r²SCAN+rVV10 run on Ca6Ge2NS [P21/c, no. 14] finished: mean net atomic charge of Ca from Bader analysis = 1.37 e, mean net atomic charge of Ge from Bader analysis = -2.27 e, mean net atomic charge of N from Bader analysis = -2.08 e, mean net atomic charge of S from Bader analysis = -1.61 e
r²SCAN+rVV10 run on C20O2I2F8 [P21/c] finished: mean net atomic charge of C from Bader analysis = 0.36 e, mean net atomic charge of O from Bader analysis = -1.15 e, mean net atomic charge of I from Bader analysis = 0.27 e, mean net atomic charge of F from Bader analysis = -0.68 e